Simulation summary

Within DFT (r2SCAN), sodium substituting for palladium (Na_Pd) in cubic PdSe₂ (1 in every 8 substituted) is found to have a unit-cell parameter a of 6.298 Å, a mean dopant-site bond length (CN = 6) of 2.842 Å and a change in cell volume per atom of 2.977 %.
CaY₂O₄ (Fd3̄m) was studied in hybrid DFT (HSE06), where its theoretical density equals 4.249 g/cc, its average distance from each atom to its closest neighbor equals 2.280 Å, its unit-cell parameter a equals 9.588 Å and its average distance between Ca and its 4 nearest neighbours equals 2.295 Å.
Within r²SCAN+SOC, the (1 1 0) facet of Ba₄Bi₂S (C2/m) (8.9 Å thick layer) (remark: doubtful: it includes the strain energy of another functional's geometry) is found to have a surface energy γ of 0.38 J m-2.
Within DFT-PBEsol, iron substituting for tin (Fe_Sn) in Zn₂SnSiN₄ (I4̄) (1 in every 5 substituted) is found to have an energy of substitution of 1.50 eV.